Computed values

- Ra2CaSeO6 (Fm-3m): DFT (r2SCAN) electron DOS effective mass 0.48 m0, effective density of states in the conduction band at room temperature 8.4e+18 per cm³, CB1–CB2 separation 3.15 eV, valence-band hole effective mass 3.1 m0, hole density-of-states effective mass 13 m0, hole effective density of states (Nv) at room temperature 1.1e+21 per cm³
- C9H16B10O (P-1): r2SCAN+rVV10 electron DOS effective mass 7.7 m0, effective density of states in the conduction band at room temperature 5.3e+20 per cm³, CB1–CB2 separation 0.03 eV, valence-band hole effective mass 6.8 m0, hole density-of-states effective mass 8.2 m0, hole effective density of states (Nv) at room temperature 5.9e+20 per cm³
- FrLaZnSe3 (Cmcm): r2SCAN+rVV10 electron DOS effective mass 0.33 m0, effective density of states in the conduction band at room temperature 4.8e+18 per cm³, CB1–CB2 separation 0.48 eV, valence-band hole effective mass 1.2 m0, hole density-of-states effective mass 2.5 m0, hole effective density of states (Nv) at room temperature 9.9e+19 per cm³
- Tl3OsCl7 (Cm): r2SCAN+rVV10 electron DOS effective mass 6.1 m0, effective density of states in the conduction band at room temperature 3.7e+20 per cm³, ΔE to next CB (same spin) 0.00 eV, valence-band hole effective mass 2.7 m0, hole density-of-states effective mass 2.8 m0, hole effective density of states (Nv) at room temperature 1.2e+20 per cm³
- ordered Cd0.5Zn0.5Te0.5Se0.5 (R3m): r2SCAN+rVV10 electron DOS effective mass 0.099 m0, effective density of states in the conduction band at room temperature 7.8e+17 per cm³, CB1–CB2 separation 2.32 eV, valence-band hole effective mass 0.55 m0, hole density-of-states effective mass 1.3 m0, hole effective density of states (Nv) at room temperature 3.7e+19 per cm³
- C4H18Cl2CuN10O2 (P-1): r2SCAN+rVV10 electron DOS effective mass 17 m0, effective density of states in the conduction band at room temperature 1.8e+21 per cm³, ΔE to next CB (same spin) 1.72 eV, valence-band hole effective mass 36 m0, hole density-of-states effective mass 14 m0, hole effective density of states (Nv) at room temperature 1.3e+21 per cm³
- La2ZnRuO6 (P21/m): DFT (r2SCAN) electron DOS effective mass 6.4 m0, effective density of states in the conduction band at room temperature 4e+20 per cm³, ΔE to next CB (same spin) 0.01 eV, valence-band hole effective mass 5.4 m0, hole density-of-states effective mass 9.0 m0, hole effective density of states (Nv) at room temperature 6.8e+20 per cm³
- FeC6H2O4N2·2H2O (P-1): r2SCAN+rVV10 electron DOS effective mass 1.2 m0, effective density of states in the conduction band at room temperature 3.1e+19 per cm³, ΔE to next CB (same spin) 0.58 eV, valence-band hole effective mass 7.2 m0, hole density-of-states effective mass 8.9 m0, hole effective density of states (Nv) at room temperature 6.7e+20 per cm³
- C13H9ClO4 (P21): r2SCAN+rVV10 electron DOS effective mass 2.7 m0, effective density of states in the conduction band at room temperature 1.1e+20 per cm³, CB1–CB2 separation 0.00 eV, valence-band hole effective mass 3.6 m0, hole density-of-states effective mass 6.3 m0, hole effective density of states (Nv) at room temperature 3.9e+20 per cm³
- C12H14N2O2S4 (P21/c): r2SCAN+rVV10 electron DOS effective mass 3.0 m0, effective density of states in the conduction band at room temperature 1.3e+20 per cm³, CB1–CB2 separation 0.06 eV, valence-band hole effective mass 7.1 m0, hole density-of-states effective mass 11 m0, hole effective density of states (Nv) at room temperature 8.7e+20 per cm³
- NaCuIn2Se4 (I-4): r2SCAN+rVV10 electron DOS effective mass 0.11 m0, effective density of states in the conduction band at room temperature 9.3e+17 per cm³, CB1–CB2 separation 1.83 eV, valence-band hole effective mass 1.2 m0, hole density-of-states effective mass 1.3 m0, hole effective density of states (Nv) at room temperature 3.9e+19 per cm³
- Na2MgNpSe4 (P2/m): DFT (r2SCAN) electron DOS effective mass 8.5 m0, effective density of states in the conduction band at room temperature 6.2e+20 per cm³, ΔE to next CB (same spin) 0.00 eV, valence-band hole effective mass 1.7 m0, hole density-of-states effective mass 3.0 m0, hole effective density of states (Nv) at room temperature 1.3e+20 per cm³
- CeY2S5 (Cmcm): r2SCAN+rVV10 electron DOS effective mass 25 m0, effective density of states in the conduction band at room temperature 3.1e+21 per cm³, CB1–CB2 separation 0.00 eV, valence-band hole effective mass 1.1 m0, hole density-of-states effective mass 2.5 m0, hole effective density of states (Nv) at room temperature 1e+20 per cm³
- BaMnF6 (R-3): r2SCAN+U electron DOS effective mass 5.9 m0, effective density of states in the conduction band at room temperature 3.6e+20 per cm³, ΔE to next CB (same spin) 0.12 eV, E_CBM(opposite spin) − E_CBM 0.67 eV, valence-band hole effective mass 5.2 m0, hole density-of-states effective mass 8.6 m0
- C10H12BrNO2 (P21): r2SCAN+rVV10 electron DOS effective mass 7.9 m0, effective density of states in the conduction band at room temperature 5.5e+20 per cm³, CB1–CB2 separation 0.00 eV, valence-band hole effective mass 13 m0, hole density-of-states effective mass 15 m0, hole effective density of states (Nv) at room temperature 1.4e+21 per cm³
- Sb2(SO4)3 (R-3): DFT (r2SCAN) electron DOS effective mass 6.6 m0, effective density of states in the conduction band at room temperature 4.3e+20 per cm³, CB1–CB2 separation 0.00 eV, valence-band hole effective mass 5.8 m0, hole density-of-states effective mass 7.5 m0, hole effective density of states (Nv) at room temperature 5.1e+20 per cm³
- C8H10Br2N6O2Zn (P-1): r2SCAN+rVV10 electron DOS effective mass 9.1 m0, effective density of states in the conduction band at room temperature 6.9e+20 per cm³, CB1–CB2 separation 0.00 eV, valence-band hole effective mass 10 m0, hole density-of-states effective mass 8.2 m0, hole effective density of states (Nv) at room temperature 5.9e+20 per cm³
- SrCu2GeS4 (I-42m): DFT (r2SCAN) electron DOS effective mass 0.51 m0, effective density of states in the conduction band at room temperature 9.2e+18 per cm³, CB1–CB2 separation 1.61 eV, valence-band hole effective mass 0.89 m0, hole density-of-states effective mass 1.0 m0, hole effective density of states (Nv) at room temperature 2.6e+19 per cm³
- Bi2S3 (C2/m): r2SCAN+rVV10 electron DOS effective mass 0.27 m0, effective density of states in the conduction band at room temperature 3.5e+18 per cm³, CB1–CB2 separation 0.67 eV, valence-band hole effective mass 0.86 m0, hole density-of-states effective mass 1.5 m0, hole effective density of states (Nv) at room temperature 4.5e+19 per cm³
- C11H10N2O3S (P-1): r2SCAN+rVV10 electron DOS effective mass 3.8 m0, effective density of states in the conduction band at room temperature 1.9e+20 per cm³, CB1–CB2 separation 0.26 eV, valence-band hole effective mass 8.0 m0, hole density-of-states effective mass 8.1 m0, hole effective density of states (Nv) at room temperature 5.7e+20 per cm³
- CrW2TeO12 (P1): DFT (r2SCAN) electron DOS effective mass 5.8 m0, effective density of states in the conduction band at room temperature 3.5e+20 per cm³, CB1–CB2 separation 0.19 eV, valence-band hole effective mass 3.7 m0, hole density-of-states effective mass 3.9 m0, hole effective density of states (Nv) at room temperature 1.9e+20 per cm³
- CaPtP2O7 (Imma): DFT (r2SCAN) electron DOS effective mass 6.2 m0, effective density of states in the conduction band at room temperature 3.9e+20 per cm³, CB1–CB2 separation 0.25 eV, valence-band hole effective mass 0.47 m0, hole density-of-states effective mass 4.9 m0, hole effective density of states (Nv) at room temperature 2.7e+20 per cm³
- RuSi64 (P-43m): DFT (r2SCAN) electron DOS effective mass 0.73 m0, effective density of states in the conduction band at room temperature 1.6e+19 per cm³, ΔE to next CB (same spin) 0.10 eV, valence-band hole effective mass 1.2 m0, hole density-of-states effective mass 1.4 m0, hole effective density of states (Nv) at room temperature 4.2e+19 per cm³
- Rb3La2PuS6 (C2/m): r2SCAN+rVV10 electron DOS effective mass 11 m0, effective density of states in the conduction band at room temperature 9.1e+20 per cm³, ΔE to next CB (same spin) 0.07 eV, E_CBM(opposite spin) − E_CBM 0.52 eV, hole density-of-states effective mass 15 m0, hole effective density of states (Nv) at room temperature 1.5e+21 per cm³
- RbBaNbS4 (P21/m): r2SCAN+rVV10 electron DOS effective mass 1.7 m0, effective density of states in the conduction band at room temperature 5.5e+19 per cm³, CB1–CB2 separation 0.29 eV, valence-band hole effective mass 1.7 m0, hole density-of-states effective mass 4.2 m0, hole effective density of states (Nv) at room temperature 2.2e+20 per cm³
- K2HfTiO5 (Cmc21): DFT (r2SCAN) electron DOS effective mass 14 m0, effective density of states in the conduction band at room temperature 1.4e+21 per cm³, CB1–CB2 separation 0.00 eV, valence-band hole effective mass 8.5 m0, hole density-of-states effective mass 16 m0, hole effective density of states (Nv) at room temperature 1.6e+21 per cm³
- ordered Cs0.8K0.2F (I4/m): DFT (r2SCAN) electron DOS effective mass 0.44 m0, effective density of states in the conduction band at room temperature 7.4e+18 per cm³, CB1–CB2 separation 1.00 eV, valence-band hole effective mass 2.7 m0, hole density-of-states effective mass 6.6 m0, hole effective density of states (Nv) at room temperature 4.3e+20 per cm³
- CdGa2SnAs4 (I-42m): r2SCAN+rVV10 electron DOS effective mass 0.027 m0, effective density of states in the conduction band at room temperature 1.1e+17 per cm³, CB1–CB2 separation 1.35 eV, valence-band hole effective mass 0.33 m0, hole density-of-states effective mass 0.79 m0, hole effective density of states (Nv) at room temperature 1.8e+19 per cm³
- ZrTaVO6 (P42nm): r2SCAN+U electron DOS effective mass 5.1 m0, effective density of states in the conduction band at room temperature 2.9e+20 per cm³, ΔE to next CB (same spin) 0.01 eV, valence-band hole effective mass 16 m0, hole density-of-states effective mass 10 m0, hole effective density of states (Nv) at room temperature 8.3e+20 per cm³
- Sm2SnS5 (Pbam): DFT (r2SCAN) electron DOS effective mass 0.22 m0, effective density of states in the conduction band at room temperature 2.6e+18 per cm³, CB1–CB2 separation 1.08 eV, valence-band hole effective mass 1.0 m0, hole density-of-states effective mass 1.6 m0, hole effective density of states (Nv) at room temperature 5.1e+19 per cm³
- Cu3NbSe3S (R3m): DFT (r2SCAN) electron DOS effective mass 2.5 m0, effective density of states in the conduction band at room temperature 1e+20 per cm³, CB1–CB2 separation 0.49 eV, valence-band hole effective mass 0.89 m0, hole density-of-states effective mass 1.0 m0, hole effective density of states (Nv) at room temperature 2.7e+19 per cm³
- MgZn2S3 (Cmc21): DFT (r2SCAN) electron DOS effective mass 0.23 m0, effective density of states in the conduction band at room temperature 2.8e+18 per cm³, CB1–CB2 separation 0.84 eV, valence-band hole effective mass 1.4 m0, hole density-of-states effective mass 2.2 m0, hole effective density of states (Nv) at room temperature 8.2e+19 per cm³